Calculated properties

ωB97M-V/SMD//B3LYP-D4 predicts that the aqueous reaction H2O + In(OH)2(NHInCl2(H2O))(H2O) → In(OH)2(NH2)(H2O) + InCl2(OH)(H2O) (undissociated molecules at 1 mol/L in pure water, no explicit solvent) (remark: checked against only a few measurements) has a Gibbs free energy of reaction at 25 °C of 10.1 kJ mol⁻¹ and a reaction electronic energy of 38.7 kJ mol⁻¹.

HSE06 gives near-interface O_C in SiO2/4H-SiC (polar faces) (interface 2: SiO2 on the (000-1) C-polar face of 4H-SiC, site 3.6 Å into the 4H-SiC, 4 Si neighbours) (remark: one site in one model) a net spin moment, q = +1 of 1 Bohr magnetons, a shortest bond distance from the O atom, to a neighbouring Si, charge state +1 of 1.829 angstrom, an IAO partial charge on O (charge state +1) of -0.79 e and a Hirshfeld spin on the main spin-bearing atom, Si, q = +1 of 0.46 Bohr magnetons.

r²SCAN on HSE06 geometries predicts that a ruthenium-on-titanium substitution (RuTi) in tetragonal strontium titanate (I4/mcm, No. 140) (charge +2, spin 1, about C1 symmetry, nucleus: O with 1 Ru at 1.91 Å, 1 Ti at 2.09 Å and 3 Sr at 2.75 to 2.79 Å, 1.91 Å from the atom with the most spin) (remark: some of the distortion may be the host's own; in a test radical the isotropic part was over 25% off the all-electron value) has a ¹⁷O hyperfine coupling (A_xx + A_yy + A_zz)/3 of -9.90 MHz and a ¹⁷O anisotropic hfi parameter (A∥ − a)/2 of 7.11 MHz.

r²SCAN+rVV10 predicts that a gain peak (mostly the Si-H stretch of SiH bonded to three Si) in the infrared difference spectrum (after less before, reacting groups only, field normal to the surface, 20 cm-1 line width) of the step SnH4(g) → SnH3* + H* (at two bonded surface atoms (bare Si and bare Si)) on otherwise hydrogen-terminated Si(110) surface (simulation cell of 1.3 nm²) (remark: not checked against measurements; the product may have lower forms) has an increase in infrared intensity per cell (equivalent single line of the same height) of 8.6 km/mol.

LDA gives polar orthorhombic (Pca21) Hf0.5Zr0.5O2 with Sc on 6.25% of the cation sites and Cl on 3.12% of the anion sites (stress-free, one quasi-random Hf15Zr15Sc2O62Cl2 cell, lowest unconstrained path found for polarization reversal in 32 formula units) (remark: not checked against measurements) a polarization switching barrier of 40.5 meV per formula unit.

rev-vdW-DF2 gives SiCl4* ⟶ SiCl3* + Cl* on a 5.2 nm⁻² Cl-precovered, Si-terminated NiSi2(111) surface (A = 1.15 nm²) (remark: this method missed its lab check on clean surfaces' barriers) an intrinsic activation energy of the surface step, from the adsorbed reactant of 1.30 eV, a reverse barrier referenced to the products adsorbed separately of 1.52 eV and a transition-state level on the energy profile, with the gas-phase reactant as zero of 0.76 eV.

HSE06 predicts that an osmium-on-aluminum substitution (OsAl) in wurtzite aluminum nitride (P63mc, No. 186) (charge +2, spin 1/2, about Cs symmetry, nucleus: Al with 4 N at 1.85 to 1.97 Å, 3.15 Å from the atom with the most spin, mean of 2 alike) (remark: the isotropic part lacks core polarization) has an isotropic component of the aluminum-27 hyperfine interaction of 12.8 MHz and a ²⁷Al dipolar hyperfine coupling b (A_∥ = a_iso + 2b) of 2.20 MHz.

HSE06 (relaxed in HSE06) gives hydrogen interstitial defect in a-In-W-O, In/W = 14/1 (independent structural model 4 with 156 atoms) (remark: a learned potential made the glass; the activation energy is too high, to judge by measurements on In-Ga-Zn oxides) a percolation threshold energy for long-range hopping above the most stable site, charge state +1 of 1.17 eV.

r2SCAN predicts that an In atom (bonded to 6 O; 2.50 Å from the defect) at interstitial H (charge +1; as a hydroxyl; nearest metals Zn at 2.4 Å, Ga at 2.4 Å, In at 2.4 Å, In at 2.5 Å and Zn at 2.6 Å) in amorphous In-Ga-Zn-O (In:Ga:Zn = 5:1:3) (remark: such values missed their lab check, which had only other elements; a learned potential made the glass) has a ¹¹⁵In quadrupolar coupling constant C_Q of 135 MHz and an EFG tensor asymmetry of 0.55.

DD-r²SCAN gives interstitial hydrogen (H_i) in rutile titanium dioxide (spin magnetic moments of 0 and 1 μB in charge states +1 and 0, respectively) (remark: depends on the cell's size) an E(1+/0) - E_VBM of 3.21 eV and an E_CBM - E(1+/0) of 0.27 eV.

HSE06 on r²SCAN geometries predicts that Ga-site Ca at an a-type TED in hexagonal gallium nitride (GaN) (P63mc, No. 186) (Burgers vector 1/3⟨11-20⟩, line along [0001], glide plane (1-100), core structure: 8 ring, one defect per 10.4 Å of line) (remark: not checked against measurements) has a lowest-formation-energy charge state in the dislocation core, E_F at midgap of -1 e, a stable q (bulk site, E_F − E_V = E_g/2) of -1 e, a charge transition level ε(0/-1) at the dislocation core, relative to the bulk VBM of 1.13 eV, a charge transition level ε(+1/0) in the bulk, relative to the VBM of 0.03 eV and a charge transition level ε(0/-1) in the bulk, relative to the VBM of 0.25 eV.

HSE06 gives interstitial gold (Au_i) in wurtzite beryllium oxide (chemical potentials referenced to the elemental phases) (remark: a lower state may be missing; not checked against measurements) an E_f(q = 0, E_F = E_VBM) of 13.48 eV and an E_f(q = -1, E_F = E_VBM) of 19.37 eV.

r²SCAN with semicore states predicts that the 12 Ga atoms in amorphous In-Ga-Zn-O (In:Ga:Zn = 4:1:1) (sample 7, generated by quenching, no defect introduced) (remark: such values missed their lab check; a learned potential made the glass) has a mean absolute ⁷¹Ga NQCC (C_Q) over all Ga nuclei of 17.2 MHz, a mean gallium-71 quadrupolar coupling magnitude C_Q for the 9 atoms with 4 oxygen nearest neighbours of 16.8 MHz and a mean gallium-71 quadrupolar coupling magnitude C_Q for the 3 atoms with 5 oxygen nearest neighbours of 18.7 MHz.

RPBE//rev-vdW-DF2 predicts that CH3OH(ads) → CH3O(ads) + H(ads) on Ru(10-15) at a PhEt precoverage of 1.8 nm⁻² (1.69 nm² cell, PhEt: ethylbenzene) (remark: the clean surface's cell may differ in width) has a ΔE_TS relative to the clean surface (gas-phase reference for both) of 0.20 eV.

LAK on r²SCAN geometries gives Zn-doped GaSb (F-43m, 5.5×10²⁰ cm⁻³, 3.12% of Ga sites substituted) (periodically arranged neutral impurities, cell dimensions from r2SCAN+rVV10 for the undoped crystal, no spin-orbit interaction) (remark: not checked against measurements) a root-mean-square matrix element for hole scattering by dopants, multiplied by the cell volume, at wavevector transfer 0.52 Å⁻¹ and 0.30 eV from the band edge of 48 eV Å³.

transition-state theory on HSE06-D3(BJ)//r²SCAN+rVV10 predicts that the ligand transfer F* + SiCl2(CH3)2 → Cl* + SiFCl(CH3)2, which hands Cl to the added Zn atom (originally bonded to 5 F) on ZnF2(110) slab with one more ZnF2 unit (cell area 1.65 nm²) (remark: r2SCAN+rVV10 missed its lab check on barriers; the products lie above the transition state) has a log10 of the rate constant (s⁻¹) from the adsorbed state at 150 °C of 8.7, a log10 of the rate constant (s⁻¹) from the adsorbed state at 250 °C of 9.3 and a log10 of the rate constant (s⁻¹) from the adsorbed state at 350 °C of 9.6.

r²SCAN on r²SCAN+rVV10 geometries gives a Hf atom (in Cl3Hf; bonded to 3 Cl, and to 3 O of the surface) of reacted HfCl4 (split into Cl3Hf (on O and Y) and Cl (on Y)) on hydroxylated bixbyite Y2O3(111), with 3.1 bridging OH per nm² (coverage 0.52 per nm²) (remark: other products may be lower) a Bader effective charge of hafnium in the ground state of 2.49 e, a Hf Bader charge (core-hole state, incl. hole charge) of 2.56 e and an extra electrons in the adsorbate's Bader volumes with the core hole relative to the ground state (overestimate of charge transfer) of 0.55.

BEEF-vdW on rev-vdW-DF2 geometries predicts that an ordered monolayer of the carboxylic acid C7H6O2 (R-COOH → RCOO* + ½ H2, R = phenyl) on unmodified aluminum (111) (surface density 4.15 molecules per nm², 2 in each cell) (remark: this kind of calculation missed its lab check; such changes were mostly too negative; a thicker slab binds a little more weakly) has a work function shift relative to the uncoated surface of -1.51 eV.

HSE06 gives the barium–sulfur complex (BaHf–SO) in monoclinic hafnium oxide (P21/c, No. 14) (minimum-energy configuration at every charge state) (remark: its two charges lie on unlike sites or axes; not checked against measurements) an E(2+/0) - E_VBM of 2.32 eV, a pressure coefficient of the (+2/0) charge transition level with respect to the valence band edge of -1 meV/GPa and a linear pressure coefficient of E_CBM − ε(+2/0) of 1 meV/GPa.

r²SCAN on r²SCAN+rVV10 geometries gives a Si atom (in C3H7Cl2Si; bonded to C and 2 Cl, and to O of the surface) of reacted Si(nPr)Cl3 (split into C3H7Cl2Si (on Cu and O) and Cl (on Cu)) on bare Cu2O(111) surface (surface coverage 0.81 nm⁻²) (remark: another termination may be more stable; the surface is metastable, as it has a lower form; includes a rearrangement of the slab; other products may be lower) a Bader effective charge of silicon in the ground state of 2.90 e.

PBEsol predicts that (Ti, C)-codoped zb-Al0.75Sc0.25N (Ti on 8.33% of cation sites, C on 8.33% of anion sites) (cell and ions relaxed to zero stress, single Al32Sc12Ti4C4N44 SQS cell) (remark: not checked against measurements) has a total energy relative to the wurtzite structure of 113.6 meV per formula unit.

RPBE+D4 predicts that Cu substituting for Al at the coincidence interface of NiAl(110) with two sheets of graphene (one solute atom per 1.04 nm², matched at 9:20 surface cells, rotated by 30°, graphene strained by 0.8% and -1.2%) (remark: the same calculation in r2SCAN missed its lab check; an idealized interface, with no sites tried inside the graphene) has a Rice-Wang change in work of separation per solute atom, solute on the NiAl fracture surface (negative if embrittling) of -0.02 eV.

HSE06 predicts that an osmium-on-zirconium substitution (OsZr) in m-zirconia (charge 0, spin 1, about C1 symmetry, nucleus: O with 1 Os at 2.05 Å and 3 Zr at 2.18 to 2.33 Å, 2.05 Å from the atom with the most spin) has an integrated p spin density inside the atomic PAW sphere of 0.047 electrons.

rev-vdW-DF2 gives N2O on acac-precovered Rh(111) (1.9 acac/nm²) (1.57 nm² cell, acac: acetylacetonate) a smallest bond length between N of the adsorbate and Rh of the surface of 1.99 angstrom, a smallest bond length between O of the adsorbate and Rh of the surface of 2.06 angstrom, an intra-adsorbate N–N bond length of 1.21 angstrom and a r(N–O) within the adsorbate of 1.33 angstrom.